DFT results

1. CuGaSi$_2$As$_4$ [No. 82]: r2SCAN+rVV10 lowest optical vibration at Γ 84 cm⁻¹, highest vibration at Γ, with the longitudinal shift 407 cm⁻¹
2. β-NaS: HSE06 theoretical least direct gap 2.34 eV
3. lutetium copper sulfide (LuCuS$_2$) [No. 160]: r2SCAN, for one domain at 0 K size of the longitudinal piezoelectric coefficient d along c 2.2 pC/N
4. Li$_2$SeCl$_6$ [No. 1]: r2SCAN+rVV10 energy above competing phases 38 meV/atom
5. KC$_2$O$_3$F$_3$ [No. 8]: r²SCAN net moment 0.00 μB per atom
6. LuWSe$_2$Br$_3$ [No. 143], gap: HSE06, wavelength: 589, thickness: 500: an independent-particle absorption spectrum with spin-orbit coupling (r2SCAN, with HSE06's shift) theoretical height of the onset of absorption above the band gap with spin-orbit coupling 0.00 eV, refractive index at 589 nm with spin-orbit coupling 2.92, birefringence at 589 nm with spin-orbit coupling 0.821
7. sodium hafnium tungsten oxide (Na$_2$HfWO$_6$) [No. 148]: a calculation of effective masses (r2SCAN on HSE06's structure, without spin-orbit coupling) hole mass in the lightest direction 3.93 mₑ, hole mass in the heaviest direction 4.19 mₑ, holes' distance to the next band at their edge 0.07 eV, electrons' least distance to the next band, among the states near their edge 0.00 eV, holes' least distance to the next band, among the states near their edge 0.00 eV
8. Zr-In compound Zr$_3$In$_4$ [No. 127]: r2SCAN, from the Fermi surface mean plasma frequency 2.32 eV